Relaxed structures from a DFT study of interstitial O at the Si core of the basal 90° Shockley partial in SiC (P63mc)

They can include metastable forms and reference structures, such as a clean host or a free molecule. Learned potentials proposed many of the starting structures, and made any amorphous part.

The defect in the dipole's cell (C448OSi448, charge +2), relaxed in r2SCAN:
897
Lattice="19.5304 -20.1947 -1.4829 17.7455 20.1947 1.5496 0 0 12.3107" pbc="T T T"
C 7.013 -2.98 -0.085
Si 5.337 -2.252 -0.1
C 19.104 -17.967 -0.011
Si 20.905 -17.341 -0.021
C 15.685 -15.424 0.009
C 20.982 -15.447 -0.001
Si 17.466 -14.796 0.008
Si 22.776 -14.822 0
C 17.498 -12.905 0.021
C 22.814 -12.916 0.022
Si 15.737 -12.274 0.024
Si 21.043 -12.279 0.022
Si 26.388 -12.315 0.043
C 10.427 -10.422 0.029
C 15.736 -10.397 0.038
C 21.056 -10.382 0.036
C 26.4 -10.395 0.046
Si 13.963 -9.781 0.038
Si 19.276 -9.753 0.039
Si 24.622 -9.743 0.041
C 8.649 -7.955 0.006
C 24.623 -7.82 0.05
Si 10.422 -7.359 0.038
Si 26.407 -7.177 0.049
C 31.833 -5.33 0.047
Si 6.939 -4.852 -0.033
Si 28.2 -4.605 0.035
C 33.756 -2.818 0.023
C 28.193 -2.615 0.016
Si 31.997 -2.171 0.022
C 13.943 -7.904 0.051
C 19.259 -7.854 0.053
C 29.987 -7.845 0.057
Si 15.699 -7.258 0.057
Si 21.032 -7.219 0.053
C 10.415 -5.511 0.059
C 15.648 -5.375 0.076
C 20.985 -5.321 0.064
C 26.396 -5.241 0.052
Si 12.14 -4.821 0.079
Si 17.395 -4.725 0.074
Si 22.758 -4.674 0.06
C 12.083 -2.937 0.123
C 17.276 -2.833 0.091
C 22.657 -2.768 0.066
Si 15.475 -2.218 0.109
Si 20.797 -2.178 0.08
Si 26.24 -2.102 0.07
C 15.239 -0.334 0.135
C 20.542 -0.295 0.113
C 25.777 -0.244 0.094
Si 18.732 0.331 0.108
Si 10.319 -2.409 0.151
Si 13.412 0.278 0.187
C 9.892 -0.576 0.446
C 8.307 -0.559 1.099
Si 7.891 -2.392 1.441
C 2.932 -0.316 1.425
Si 4.76 0.295 1.371
C 4.935 2.186 1.435
Si 6.774 2.768 1.439
Si 18.251 -17.329 1.53
C 23.654 -15.468 1.535
C 18.326 -15.439 1.543
Si 20.112 -14.807 1.541
Si 7.769 -7.35 1.538
C 7.783 -5.496 1.521
C 4.441 -2.874 1.451
Si 2.72 -2.212 1.459
Si 29.195 -2.101 1.55
C 34.895 -0.294 1.539
C 29.45 -0.194 1.474
Si 36.698 0.335 1.53
Si 31.432 0.412 1.518
Si 33.372 2.889 1.549
Si 28.18 3.007 1.541
C 6.816 4.677 1.494
C 12.209 9.771 1.55
Si 10.435 10.423 1.544
C 15.805 12.309 1.534
C 21.103 12.287 1.535
Si 17.589 12.933 1.531
Si 22.874 12.89 1.536
Si 12.254 12.958 1.536
C 17.652 14.825 1.514
C 22.912 14.765 1.513
Si 14.118 15.475 1.519
Si 19.443 15.454 1.507
C 19.561 17.351 1.478
Si 17.821 17.996 1.486
Si 14.833 -14.777 1.551
C 14.852 -12.899 1.562
C 20.151 -12.907 1.558
C 25.486 -12.943 1.575
Si 13.088 -12.274 1.565
Si 18.384 -12.278 1.562
Si 23.713 -12.291 1.566
C 13.086 -10.412 1.574
C 18.391 -10.389 1.576
C 23.728 -10.382 1.577
Si 11.312 -9.81 1.571
Si 16.615 -9.763 1.579
Si 27.293 -9.751 1.587
Si 21.946 -9.748 1.578
C 11.303 -7.951 1.578
C 16.592 -7.874 1.593
C 21.936 -7.84 1.59
C 27.302 -7.817 1.589
Si 13.055 -7.301 1.592
Si 18.357 -7.239 1.594
Si 23.715 -7.203 1.591
Si 29.091 -7.19 1.587
C 13.021 -5.428 1.614
C 18.303 -5.351 1.609
C 23.68 -5.295 1.6
C 29.108 -5.25 1.579
Si 9.545 -4.919 1.6
Si 14.753 -4.754 1.619
Si 20.061 -4.709 1.607
Si 30.937 -4.674 1.574
Si 25.463 -4.647 1.605
C 14.649 -2.862 1.646
C 19.941 -2.815 1.617
C 31 -2.753 1.558
C 25.384 -2.73 1.629
Si 18.12 -2.2 1.628
Si 23.507 -2.151 1.619
Si 34.689 -2.19 1.553
C 17.897 -0.315 1.643
C 23.246 -0.257 1.638
Si 21.397 0.357 1.635
Si 26.393 0.56 1.625
C 10.5 2.083 1.643
C 15.919 2.204 1.635
C 21.235 2.243 1.615
C 31.578 2.282 1.552
C 26.43 2.362 1.596
Si 12.29 2.768 1.638
Si 17.674 2.846 1.621
Si 22.963 2.903 1.603
C 12.227 4.671 1.596
C 17.599 4.733 1.597
C 22.908 4.775 1.594
C 28.17 4.845 1.568
Si 8.622 5.285 1.558
Si 14.008 5.332 1.593
Si 19.358 5.379 1.593
Si 24.652 5.435 1.589
Si 29.945 5.448 1.56
C 8.633 7.218 1.552
C 13.987 7.238 1.572
C 19.33 7.267 1.576
C 24.639 7.298 1.578
C 29.949 7.31 1.574
Si 12.2 7.858 1.565
Si 17.549 7.886 1.572
Si 22.862 7.906 1.576
Si 28.177 7.919 1.574
C 17.549 9.775 1.554
C 22.857 9.772 1.561
Si 15.776 10.407 1.55
Si 21.088 10.404 1.554
Si 26.397 10.38 1.567
C 9.559 -3.089 1.662
Si 12.863 -2.262 1.671
Si 16.082 0.311 1.664
C 12.565 -0.38 1.751
Si 10.695 0.184 1.885
Si 7.49 0.207 2.748
C 5.619 -0.359 2.881
Si 6.939 -4.852 3.045
C 7.014 -2.98 2.993
Si 5.337 -2.252 2.978
Si 2.079 0.324 2.975
C 7.68 2.105 2.968
C 2.24 2.216 2.995
Si 4.056 2.829 2.983
Si 5.928 5.334 3.034
C 20.295 14.81 3.049
Si 22.076 15.424 3.044
C 16.908 17.362 3.032
C 19.102 -17.968 3.066
Si 20.904 -17.341 3.057
C 15.684 -15.426 3.087
C 20.981 -15.447 3.076
Si 17.464 -14.798 3.086
Si 22.776 -14.823 3.078
C 17.497 -12.906 3.099
C 22.814 -12.916 3.1
Si 15.735 -12.276 3.104
Si 21.043 -12.281 3.101
Si 26.388 -12.315 3.12
C 10.426 -10.425 3.108
C 15.736 -10.399 3.115
C 21.055 -10.383 3.115
C 26.4 -10.394 3.124
Si 13.963 -9.783 3.117
Si 19.275 -9.755 3.118
Si 24.622 -9.745 3.12
C 8.649 -7.955 3.084
C 13.943 -7.905 3.129
C 19.256 -7.858 3.131
C 24.621 -7.824 3.129
C 29.981 -7.833 3.128
Si 10.422 -7.359 3.116
Si 15.699 -7.26 3.135
Si 21.029 -7.225 3.131
Si 26.406 -7.185 3.132
C 10.415 -5.512 3.137
C 20.979 -5.331 3.143
C 26.398 -5.258 3.139
C 31.825 -5.323 3.113
Si 22.747 -4.687 3.142
Si 28.203 -4.616 3.122
C 33.744 -2.813 3.092
C 28.206 -2.65 3.111
Si 31.98 -2.167 3.09
C 32.229 -0.267 3.051
Si 34.052 0.351 3.066
Si 29.055 0.572 3.052
C 34.203 2.239 3.084
C 28.976 2.371 3.107
Si 9.537 2.691 3.135
Si 20.332 2.867 3.148
Si 30.781 2.952 3.1
C 9.521 4.625 3.114
C 14.922 4.712 3.137
C 20.261 4.749 3.132
C 25.545 4.821 3.128
C 30.798 4.808 3.103
Si 11.312 5.294 3.126
Si 16.691 5.36 3.13
Si 22.013 5.397 3.129
Si 27.297 5.465 3.112
C 11.306 7.218 3.106
C 16.664 7.256 3.112
C 21.989 7.276 3.114
C 27.292 7.318 3.112
Si 9.527 7.86 3.091
Si 14.878 7.872 3.108
Si 20.21 7.894 3.11
Si 25.516 7.914 3.115
C 9.537 9.783 3.081
C 14.883 9.771 3.091
C 20.207 9.774 3.095
C 25.511 9.77 3.107
Si 13.107 10.409 3.087
Si 18.437 10.408 3.09
Si 23.738 10.391 3.097
C 13.136 12.321 3.075
C 18.461 12.302 3.072
C 23.742 12.261 3.079
Si 14.929 12.939 3.071
Si 20.238 12.922 3.07
C 14.989 14.837 3.058
Si 16.792 15.463 3.051
C 15.648 -5.376 3.153
Si 12.14 -4.821 3.157
Si 17.395 -4.727 3.152
C 12.083 -2.937 3.201
C 17.276 -2.836 3.166
C 22.633 -2.786 3.151
Si 10.319 -2.409 3.229
Si 15.474 -2.219 3.184
Si 20.792 -2.184 3.156
Si 26.309 -2.12 3.167
C 15.233 -0.335 3.208
C 20.565 -0.298 3.16
Si 18.743 0.33 3.17
Si 24.024 0.432 3.177
C 13.23 2.17 3.188
C 18.588 2.222 3.157
C 23.862 2.288 3.151
Si 14.998 2.82 3.168
Si 25.571 2.974 3.174
C 26.147 -0.21 3.259
Si 13.409 0.277 3.262
C 9.892 -0.576 3.524
C 8.307 -0.559 4.177
Si 4.761 0.294 4.449
C 4.442 -2.874 4.529
Si 7.891 -2.392 4.519
Si 2.72 -2.212 4.537
C 2.934 -0.316 4.503
C 29.657 -0.227 4.544
C 4.936 2.186 4.513
Si 6.775 2.768 4.517
C 18.012 19.893 4.548
Si 18.249 -17.33 4.608
C 23.654 -15.468 4.613
C 18.325 -15.44 4.621
Si 14.83 -14.779 4.631
Si 20.111 -14.807 4.619
C 14.852 -12.9 4.641
C 20.15 -12.908 4.637
Si 13.087 -12.279 4.646
Si 18.383 -12.279 4.641
Si 23.713 -12.291 4.644
Si 11.312 -9.811 4.65
Si 7.769 -7.35 4.616
C 7.783 -5.496 4.599
C 31.021 -2.776 4.638
Si 34.684 -2.191 4.626
Si 29.236 -2.106 4.629
C 34.876 -0.293 4.609
Si 36.69 0.335 4.604
Si 31.463 0.385 4.603
C 31.583 2.27 4.629
Si 33.369 2.886 4.628
C 6.816 4.677 4.571
C 28.171 4.86 4.648
Si 8.622 5.285 4.635
Si 29.942 5.45 4.65
C 8.633 7.217 4.629
C 13.987 7.239 4.65
C 19.33 7.267 4.65
Si 12.199 7.859 4.643
Si 17.549 7.886 4.647
Si 22.863 7.904 4.649
C 12.207 9.773 4.626
C 17.55 9.775 4.631
C 22.857 9.77 4.637
Si 10.432 10.428 4.619
Si 15.776 10.406 4.627
Si 21.088 10.403 4.631
Si 26.397 10.379 4.645
C 15.806 12.308 4.611
C 21.103 12.287 4.612
Si 17.59 12.932 4.608
Si 22.875 12.89 4.613
Si 12.251 12.963 4.608
C 17.654 14.825 4.591
C 22.912 14.765 4.591
Si 14.114 15.477 4.592
Si 19.444 15.454 4.584
C 19.563 17.351 4.556
Si 17.823 17.996 4.564
C 25.486 -12.943 4.652
C 13.086 -10.415 4.654
C 18.39 -10.39 4.654
C 23.728 -10.382 4.656
Si 16.615 -9.764 4.657
Si 27.293 -9.751 4.667
Si 21.946 -9.748 4.657
C 11.303 -7.951 4.656
C 16.592 -7.875 4.671
C 21.936 -7.84 4.669
C 27.303 -7.818 4.67
Si 13.055 -7.301 4.67
Si 18.356 -7.24 4.673
Si 23.714 -7.203 4.67
Si 29.092 -7.191 4.667
C 13.021 -5.428 4.692
C 18.301 -5.351 4.687
C 23.679 -5.296 4.68
C 29.112 -5.254 4.661
Si 9.545 -4.919 4.678
Si 14.753 -4.754 4.697
Si 20.06 -4.71 4.685
Si 30.945 -4.683 4.654
Si 25.461 -4.645 4.683
C 9.558 -3.089 4.74
C 14.65 -2.861 4.723
C 19.938 -2.816 4.693
C 25.379 -2.729 4.693
Si 12.864 -2.262 4.749
Si 18.117 -2.199 4.703
Si 23.504 -2.157 4.689
C 17.886 -0.315 4.701
C 23.241 -0.268 4.69
Si 16.077 0.311 4.731
Si 21.387 0.356 4.687
C 10.5 2.083 4.721
C 15.917 2.204 4.707
C 21.231 2.242 4.686
C 26.418 2.389 4.72
Si 12.29 2.768 4.715
Si 17.672 2.846 4.69
Si 22.958 2.902 4.695
Si 28.151 3.027 4.675
C 12.227 4.671 4.674
C 17.598 4.733 4.67
C 22.907 4.774 4.669
Si 14.008 5.332 4.67
Si 19.357 5.379 4.664
Si 24.653 5.431 4.672
C 24.64 7.296 4.655
C 29.95 7.312 4.652
Si 28.176 7.916 4.656
C 12.566 -0.38 4.829
Si 10.696 0.184 4.963
Si 26.649 0.564 4.978
Si 7.49 0.207 5.826
C 5.619 -0.359 5.959
Si 28.82 0.537 6.016
C 7.68 2.105 6.046
C 19.103 -17.969 6.142
Si 20.904 -17.342 6.134
Si 6.938 -4.852 6.123
C 7.013 -2.98 6.071
Si 5.337 -2.252 6.056
C 32.241 -0.277 6.142
Si 2.077 0.324 6.051
C 2.239 2.216 6.072
Si 4.055 2.829 6.061
Si 5.928 5.334 6.112
C 13.135 12.322 6.147
Si 14.928 12.939 6.146
Si 20.238 12.922 6.148
C 14.988 14.838 6.131
C 20.295 14.809 6.127
Si 22.076 15.424 6.121
Si 16.79 15.464 6.126
C 16.905 17.364 6.106
C 15.683 -15.431 6.164
C 20.982 -15.447 6.154
Si 17.462 -14.8 6.163
Si 22.776 -14.823 6.155
C 17.497 -12.908 6.177
C 22.814 -12.916 6.178
Si 15.734 -12.278 6.182
Si 21.043 -12.28 6.178
Si 26.388 -12.316 6.198
C 10.427 -10.426 6.185
C 15.736 -10.4 6.193
C 21.056 -10.382 6.193
C 26.4 -10.396 6.201
Si 13.963 -9.782 6.194
Si 19.276 -9.754 6.195
Si 24.623 -9.743 6.198
C 8.649 -7.956 6.161
C 13.943 -7.904 6.207
C 19.258 -7.855 6.209
C 24.623 -7.82 6.207
C 29.987 -7.847 6.2
Si 10.422 -7.359 6.194
Si 15.699 -7.259 6.212
Si 21.031 -7.22 6.21
Si 26.407 -7.178 6.212
C 10.415 -5.512 6.215
C 15.648 -5.375 6.231
C 20.983 -5.323 6.222
C 31.834 -5.332 6.189
C 26.397 -5.244 6.221
Si 12.14 -4.821 6.235
Si 17.394 -4.725 6.23
Si 22.755 -4.677 6.224
Si 28.198 -4.603 6.198
C 17.276 -2.832 6.244
C 22.647 -2.774 6.235
C 33.756 -2.819 6.168
C 28.192 -2.612 6.181
Si 20.789 -2.177 6.229
Si 31.996 -2.173 6.168
C 20.508 -0.296 6.197
Si 18.716 0.331 6.226
Si 34.049 0.347 6.153
C 18.572 2.224 6.226
C 34.203 2.236 6.162
C 23.826 2.282 6.241
C 29.003 2.376 6.177
Si 9.537 2.691 6.213
Si 15 2.82 6.244
Si 20.312 2.872 6.216
Si 30.764 2.94 6.177
C 9.521 4.625 6.192
C 14.923 4.711 6.213
C 20.254 4.753 6.202
C 25.531 4.822 6.219
C 30.804 4.805 6.18
Si 11.313 5.294 6.204
Si 16.693 5.359 6.207
Si 22.002 5.411 6.198
Si 27.29 5.45 6.201
C 11.307 7.217 6.183
C 16.665 7.256 6.189
C 21.985 7.285 6.187
C 27.291 7.308 6.195
Si 9.527 7.86 6.168
Si 14.878 7.872 6.186
Si 20.208 7.897 6.186
Si 25.516 7.91 6.194
C 9.537 9.783 6.156
C 14.883 9.771 6.168
C 20.205 9.775 6.172
C 25.511 9.767 6.184
Si 13.107 10.409 6.162
Si 18.436 10.409 6.167
Si 23.737 10.389 6.175
C 18.461 12.302 6.15
C 23.742 12.26 6.157
C 12.084 -2.937 6.279
Si 10.32 -2.409 6.307
Si 15.475 -2.218 6.262
Si 26.229 -2.079 6.255
C 15.239 -0.333 6.285
Si 13.412 0.278 6.34
Si 23.952 0.392 6.273
C 13.231 2.17 6.265
Si 25.538 2.968 6.254
C 25.748 -0.228 6.385
C 9.893 -0.576 6.602
C 8.307 -0.559 7.255
Si 4.76 0.294 7.527
C 4.44 -2.874 7.607
Si 7.892 -2.392 7.596
Si 2.719 -2.212 7.615
C 2.93 -0.316 7.58
C 29.561 -0.217 7.594
C 4.935 2.186 7.591
Si 6.775 2.768 7.595
C 6.816 4.677 7.649
C 19.561 17.351 7.633
Si 17.821 17.995 7.64
C 18.009 19.893 7.622
Si 18.249 -17.331 7.684
C 23.654 -15.468 7.69
C 18.327 -15.44 7.698
Si 14.826 -14.787 7.706
Si 20.111 -14.807 7.696
C 14.85 -12.904 7.717
C 20.151 -12.907 7.714
C 25.486 -12.943 7.73
Si 13.087 -12.279 7.718
Si 18.384 -12.278 7.717
Si 23.713 -12.29 7.721
C 13.086 -10.415 7.729
C 18.391 -10.389 7.731
C 23.728 -10.382 7.734
Si 11.312 -9.811 7.726
Si 16.616 -9.763 7.734
Si 27.295 -9.753 7.743
Si 21.948 -9.744 7.734
C 11.303 -7.951 7.733
C 16.593 -7.873 7.748
C 21.94 -7.834 7.746
C 27.306 -7.824 7.744
Si 7.769 -7.35 7.694
Si 13.055 -7.3 7.747
Si 23.721 -7.193 7.748
Si 29.099 -7.204 7.734
C 7.783 -5.496 7.676
C 29.128 -5.284 7.718
Si 30.952 -4.688 7.725
C 31.039 -2.78 7.704
Si 34.688 -2.192 7.704
Si 29.256 -2.112 7.696
C 23.011 -0.25 7.734
C 34.888 -0.296 7.686
Si 36.693 0.334 7.682
Si 21.274 0.358 7.736
Si 31.4 0.38 7.66
C 31.579 2.262 7.703
Si 22.904 2.941 7.747
Si 28.146 2.947 7.745
Si 33.361 2.879 7.704
C 17.598 4.733 7.749
C 22.884 4.802 7.737
C 28.16 4.81 7.732
Si 8.622 5.285 7.713
Si 14.01 5.331 7.748
Si 19.357 5.379 7.743
Si 24.639 5.438 7.748
Si 29.932 5.427 7.725
C 8.633 7.218 7.707
C 13.988 7.238 7.727
C 19.331 7.268 7.728
C 24.634 7.301 7.735
C 29.944 7.298 7.731
Si 12.201 7.858 7.72
Si 17.55 7.885 7.725
Si 22.859 7.905 7.728
Si 28.174 7.914 7.732
C 12.21 9.77 7.703
C 17.549 9.775 7.709
C 22.855 9.771 7.715
Si 10.435 10.422 7.694
Si 15.776 10.406 7.704
Si 21.086 10.404 7.709
Si 26.397 10.378 7.723
C 15.805 12.308 7.688
C 21.102 12.287 7.69
Si 17.589 12.933 7.685
Si 22.874 12.89 7.691
Si 12.254 12.957 7.685
C 17.652 14.825 7.668
C 22.912 14.765 7.669
Si 14.118 15.474 7.668
Si 19.443 15.454 7.661
Si 18.357 -7.237 7.75
C 13.022 -5.427 7.77
C 18.303 -5.347 7.765
C 23.692 -5.278 7.76
Si 9.545 -4.919 7.755
Si 14.754 -4.752 7.774
Si 20.06 -4.703 7.763
Si 25.483 -4.616 7.78
C 9.559 -3.089 7.818
C 14.651 -2.86 7.801
C 19.937 -2.806 7.771
C 25.428 -2.682 7.832
Si 12.864 -2.261 7.827
Si 18.118 -2.194 7.781
Si 23.489 -2.11 7.793
C 17.895 -0.308 7.785
Si 16.081 0.312 7.813
C 10.501 2.084 7.798
C 15.917 2.205 7.786
C 21.185 2.253 7.756
C 26.39 2.321 7.796
Si 12.291 2.768 7.793
Si 17.671 2.846 7.769
C 12.229 4.671 7.752
C 12.569 -0.379 7.907
Si 10.697 0.184 8.041
Si 26.258 0.489 8.048
Si 7.49 0.207 8.903
C 5.619 -0.359 9.036
C 7.013 -2.98 9.148
Si 5.336 -2.252 9.133
O 25.094 0.047 9.122
Si 2.076 0.324 9.13
C 7.68 2.105 9.123
Si 4.055 2.829 9.139
C 19.101 -17.968 9.221
Si 20.903 -17.342 9.212
C 15.689 -15.426 9.242
C 20.981 -15.447 9.231
Si 17.465 -14.797 9.239
Si 22.776 -14.822 9.233
C 8.649 -7.955 9.239
Si 6.938 -4.852 9.2
C 33.757 -2.82 9.247
Si 31.997 -2.172 9.245
C 32.241 -0.274 9.201
Si 34.045 0.346 9.218
Si 28.943 0.401 9.226
C 2.239 2.216 9.15
C 34.207 2.236 9.237
Si 5.928 5.334 9.189
Si 9.528 7.859 9.246
C 9.539 9.782 9.234
C 14.883 9.77 9.246
Si 13.107 10.407 9.24
Si 18.435 10.409 9.245
C 13.135 12.319 9.226
C 18.46 12.303 9.228
C 23.741 12.26 9.235
Si 14.928 12.938 9.225
Si 20.237 12.922 9.225
C 14.988 14.836 9.21
C 20.294 14.81 9.205
Si 22.075 15.424 9.199
Si 16.791 15.463 9.205
C 16.907 17.362 9.184
C 17.498 -12.905 9.253
C 22.814 -12.915 9.255
Si 15.736 -12.276 9.256
Si 21.044 -12.279 9.255
Si 26.388 -12.315 9.276
C 10.426 -10.425 9.261
C 15.736 -10.398 9.269
C 21.056 -10.38 9.27
C 26.401 -10.395 9.279
Si 13.963 -9.782 9.27
Si 19.277 -9.752 9.272
Si 24.623 -9.743 9.275
C 13.944 -7.904 9.284
C 19.259 -7.854 9.286
C 24.627 -7.82 9.284
C 29.984 -7.842 9.283
Si 10.422 -7.359 9.271
Si 15.699 -7.258 9.29
Si 21.031 -7.218 9.287
Si 26.414 -7.184 9.286
C 10.415 -5.511 9.292
C 15.649 -5.374 9.309
C 20.982 -5.321 9.298
C 26.425 -5.261 9.292
C 31.833 -5.334 9.269
Si 12.14 -4.821 9.312
Si 17.395 -4.723 9.307
Si 22.751 -4.672 9.297
Si 28.258 -4.663 9.274
C 17.279 -2.829 9.323
C 22.624 -2.773 9.309
C 28.344 -2.775 9.261
Si 15.477 -2.217 9.341
Si 20.781 -2.167 9.312
Si 26.559 -2.082 9.324
C 20.514 -0.282 9.321
Si 18.717 0.335 9.33
Si 23.602 0.538 9.286
C 13.232 2.17 9.344
C 18.568 2.225 9.314
C 28.992 2.294 9.266
C 23.736 2.372 9.305
Si 9.537 2.691 9.29
Si 15.001 2.82 9.324
Si 20.307 2.873 9.304
Si 30.755 2.911 9.251
Si 25.511 2.954 9.321
C 9.522 4.625 9.27
C 14.924 4.711 9.292
C 20.252 4.754 9.288
C 25.52 4.814 9.289
C 30.798 4.786 9.258
Si 11.313 5.294 9.282
Si 16.694 5.359 9.286
Si 22 5.41 9.285
Si 27.283 5.449 9.265
C 11.308 7.217 9.261
C 16.666 7.255 9.268
C 21.984 7.285 9.271
C 27.286 7.309 9.267
Si 14.879 7.872 9.264
Si 20.207 7.897 9.266
Si 25.514 7.914 9.27
C 20.204 9.776 9.25
C 25.51 9.77 9.262
Si 23.736 10.39 9.252
C 12.084 -2.936 9.357
Si 10.32 -2.409 9.384
C 15.243 -0.332 9.366
C 27.28 -0.266 9.398
Si 13.414 0.278 9.419
C 9.893 -0.576 9.679
C 8.307 -0.559 10.332
Si 4.76 0.295 10.604
C 4.441 -2.874 10.684
Si 7.891 -2.392 10.674
Si 2.719 -2.212 10.692
C 2.932 -0.316 10.658
C 29.755 -0.244 10.75
C 4.935 2.186 10.668
Si 6.774 2.768 10.672
C 6.816 4.677 10.726
C 17.652 14.826 10.747
C 22.912 14.765 10.746
Si 14.117 15.474 10.747
Si 19.442 15.454 10.74
C 19.56 17.351 10.712
Si 17.82 17.995 10.719
C 18.006 19.893 10.703
Si 18.252 -17.328 10.764
C 23.654 -15.468 10.768
C 18.326 -15.438 10.776
Si 14.838 -14.77 10.781
Si 20.112 -14.806 10.774
C 14.856 -12.894 10.794
C 20.151 -12.907 10.791
C 25.486 -12.943 10.808
Si 13.09 -12.275 10.796
Si 18.384 -12.277 10.794
Si 23.713 -12.29 10.799
C 13.086 -10.412 10.807
C 18.391 -10.388 10.809
C 23.728 -10.381 10.811
Si 11.312 -9.81 10.803
Si 16.616 -9.763 10.811
Si 27.294 -9.753 10.822
Si 21.948 -9.744 10.811
C 11.303 -7.951 10.81
C 16.593 -7.873 10.826
C 21.941 -7.833 10.823
C 27.306 -7.823 10.825
Si 7.769 -7.35 10.771
Si 13.055 -7.3 10.824
Si 18.357 -7.237 10.827
Si 23.722 -7.192 10.823
Si 29.099 -7.204 10.83
C 7.783 -5.496 10.754
C 13.022 -5.427 10.847
C 18.303 -5.347 10.842
C 23.694 -5.277 10.829
C 29.131 -5.284 10.83
Si 9.545 -4.919 10.833
Si 20.061 -4.703 10.84
Si 30.959 -4.695 10.813
Si 25.482 -4.616 10.812
C 31.059 -2.796 10.804
C 25.43 -2.672 10.797
Si 34.683 -2.192 10.785
Si 23.508 -2.117 10.817
Si 29.294 -2.111 10.789
C 34.871 -0.293 10.769
Si 36.687 0.335 10.762
Si 31.481 0.375 10.766
C 31.601 2.265 10.784
C 26.415 2.358 10.842
Si 33.372 2.884 10.778
Si 28.162 3.007 10.788
C 12.229 4.671 10.829
C 17.599 4.733 10.831
C 22.888 4.803 10.839
C 28.17 4.85 10.794
Si 8.622 5.285 10.791
Si 14.01 5.331 10.826
Si 19.357 5.379 10.827
Si 24.641 5.44 10.823
Si 29.943 5.444 10.794
C 8.633 7.218 10.784
C 13.988 7.238 10.805
C 19.331 7.268 10.809
C 24.636 7.302 10.812
C 29.948 7.309 10.806
Si 12.201 7.858 10.798
Si 17.549 7.886 10.804
Si 22.859 7.906 10.809
Si 28.175 7.914 10.805
C 12.209 9.771 10.782
C 17.549 9.775 10.787
C 22.855 9.772 10.794
Si 10.434 10.424 10.774
Si 15.776 10.406 10.783
Si 21.086 10.404 10.787
Si 26.396 10.379 10.8
C 15.804 12.308 10.767
C 21.102 12.288 10.768
Si 17.589 12.933 10.764
Si 22.874 12.89 10.769
Si 12.253 12.956 10.764
Si 14.754 -4.753 10.852
C 9.559 -3.089 10.895
C 14.651 -2.86 10.879
C 19.938 -2.807 10.854
Si 12.864 -2.261 10.904
Si 18.119 -2.195 10.864
C 17.896 -0.31 10.879
C 23.106 -0.245 10.864
Si 16.082 0.312 10.898
Si 21.315 0.36 10.881
C 10.501 2.084 10.876
C 15.918 2.204 10.868
C 21.195 2.252 10.854
Si 12.291 2.768 10.871
Si 17.672 2.846 10.854
Si 22.91 2.944 10.857
C 12.569 -0.379 10.985
Si 26.784 0.546 11.04
Si 10.697 0.184 11.118
Si 7.49 0.207 11.981
C 5.619 -0.359 12.114
Si 28.861 0.574 12.147
Si 2.077 0.324 12.206
C 7.68 2.105 12.201
C 2.239 2.216 12.228
Si 4.055 2.829 12.216
C 32.249 -0.274 12.325
Si 34.058 0.35 12.322
C 34.206 2.239 12.321
C 29.035 2.412 12.32
Si 30.785 2.96 12.314
C 9.521 4.625 12.347
C 30.816 4.82 12.332
Si 5.928 5.334 12.267
Si 27.294 5.458 12.338
C 11.307 7.217 12.339
C 16.665 7.256 12.346
C 27.291 7.314 12.346
Si 9.528 7.86 12.324
Si 14.878 7.872 12.342
Si 20.207 7.897 12.346
Si 25.516 7.914 12.348
C 9.539 9.783 12.314
C 14.883 9.771 12.325
C 20.205 9.776 12.329
C 25.51 9.77 12.34
Si 13.107 10.408 12.319
Si 18.435 10.409 12.323
Si 23.737 10.39 12.33
C 13.134 12.321 12.307
C 18.46 12.303 12.305
C 23.742 12.26 12.312
Si 14.927 12.939 12.304
Si 20.237 12.922 12.303
C 14.987 14.837 12.29
C 20.294 14.81 12.282
Si 22.075 15.424 12.277
Si 16.79 15.464 12.283
C 16.905 17.364 12.264
Si 23.972 0.401 12.363
C 13.231 2.17 12.422
C 18.578 2.223 12.398
C 23.84 2.286 12.371
Si 9.537 2.691 12.368
Si 15 2.82 12.403
Si 20.317 2.872 12.392
Si 25.548 2.978 12.354
C 14.923 4.711 12.371
C 20.256 4.753 12.371
C 25.536 4.826 12.361
Si 11.313 5.294 12.359
Si 16.693 5.359 12.365
Si 22.003 5.412 12.372
C 21.985 7.286 12.353
C 18.008 19.893 13.779
